1. ordered GaP$_{0.75}$As$_{0.25}$ (No. 115), aluminum-for-gallium substitution (Al$_\text{Ga}$) (next to 2 As and 2 P), substitution level 1/16: PET-OMAD-S (machine-learned potential) substitution energy E$_{sub}$ -0.26 eV
2. SnPbPCl (No. 10): DFT (PBE) formation energy -0.41 eV per atom
3. Mg3Zn2O5 (Immm), (010) surface, 4.3 Å film: PBE+D3(BJ) (remark: doubtful: it includes the strain energy of another functional's geometry) surface energy 1.19 J m-2
4. ordered ZnSn$_{0.5}$Ge$_{0.5}$O$_3$ (No. 146), neutral antisite zinc on the germanium sublattice (Zn$_\text{Ge}$), supercell of 40 atoms: DFT (PBEsol) net μ$_{spin}$ per cell 1.986 Bohr magnetons, largest local magnetic moment (spin contribution) 0.145 Bohr magnetons
5. CaCN$_2$ (No. 166), (11-20)-oriented surface, 3.7 Å slab: DFT (PBE) surface energy 0.49 J m-2
6. Rh$_3$Te$_2$ (No. 63), (100)-oriented surface, 5.5 Å slab: DFT (PBE) (remark: doubtful: it includes the strain energy of another functional's geometry) surface energy 0.76 J m-2
7. alpha-Fe, (110)-oriented surface, 4.0 Å slab: optB88-vdW WF 4.76 eV; vs experimental value: work function 5.05 eV (bcc, single crystal, (110) face)
8. ordered Hf$_{0.25}$Zr$_{0.75}$C (No. 65): optB88-vdW atomic volume 12.8 Å³/atom
9. Mn$_3$Sn (No. 194), (0001)-oriented surface, 4.2 Å slab: DFT (PBE) (remark: doubtful: it includes the strain energy of another functional's geometry) surface energy 1.38 J m-2
10. ordered In$_{0.5}$Ga$_{0.5}$AlSe$_{0.5}$S$_{2.5}$ (No. 6): DFT (PBEsol) CBM effective mass 0.37 m₀
11. zinc-blende InSb (F-43m), (110) surface, 9.4 Å film: DFT (PBE) surface energy 0.34 J m-2
12. Heusler LiAg2In (Fm-3m), neutral In vacancy, 32-atom cell: r2SCAN meta-GGA average outward movement of the atoms coordinating the defect site -0.229 angstrom, maximum host-atom displacement Δr$_{max}$ 0.229 angstrom
13. Mg3SbAs (Cmme): PET-OMat-S (machine-learned potential) atomic volume 26.6 Å³/atom
14. Y2Al3As2 (C2/m), (001) surface, 7.0 Å film: DFT-LDA (remark: doubtful: it includes the strain energy of another functional's geometry) surface energy 0.84 J m-2
15. IrMoO$_5$ (No. 38), (010)-oriented surface, 5.9 Å slab: r2SCAN meta-GGA WF 5.63 eV
16. SnSSe (No. 156): LDA (VWN) CBM effective mass 0.29 m₀
17. rhombohedral BiFeO3 (R3c), Mn substituting for Fe, 1 in 6: DFT (PBE) (remark: doubtful) substitution energy E$_{sub}$ -0.93 eV
18. ordered Mg$_{0.5}$Zn$_{0.5}$O (No. 156), silver-for-zinc substitution (Ag$_\text{Zn}$) (site 1 of 2), substitution level 1/8: DFT (PBEsol) net μ$_{spin}$ per cell 0.998 Bohr magnetons, largest local magnetic moment (spin contribution) 0.288 Bohr magnetons
19. LuScSi$_2$O$_7$ (No. 5), neutral silicon vacancy (V$_\text{Si}$), supercell of 33 atoms: DFT (PBEsol) average outward movement of the atoms coordinating the defect site 0.142 angstrom, maximum host-atom displacement Δr$_{max}$ 0.620 angstrom
20. ordered PtSi$_{0.5}$Ge$_{0.5}$ (No. 26), (010)-oriented surface, 12.2 Å slab: rev-vdW-DF2 near-Fermi-level density of states (DOS, window half-width ≈ 0.2 eV) 0.477 states/eV per atom
21. ordered TaSi$_{0.5}$Ge$_{0.5}$ (No. 44), gallium-for-silicon substitution (Ga$_\text{Si}$), substitution level 1/8: DFT (PBE) substitution energy E$_{sub}$ 0.32 eV
22. ZnAl$_2$O$_4$ spinel (No. 227), neutral antisite aluminum on the zinc sublattice (Al$_\text{Zn}$), supercell of 28 atoms: DFT (PBE) average outward movement of the atoms coordinating the defect site -0.137 angstrom, maximum host-atom displacement Δr$_{max}$ 0.142 angstrom
23. MoAs$_2$ (No. 12), (100)-oriented surface, 11.9 Å slab: r2SCAN meta-GGA near-Fermi-level density of states (DOS, window half-width ≈ 0.2 eV) 0.536 states/eV per atom
24. Ta$_6$CN$_2$ (No. 162), sulfur-for-nitrogen substitution (S$_\text{N}$), substitution level 1/6: SevenNet-l3i5 (machine-learned potential) substitution energy E$_{sub}$ 1.72 eV